1. lithium silver uranium bromide (Li₂AgUBr₈) in P1̄: r2SCAN+U sizes of spin moments (with spin-orbit coupling, U) 1.15 μB
2. CsNpTe₂Cl in P2₁/m: r2SCAN+rVV10 sizes of spin moments (with spin-orbit coupling, Np) 2.89 μB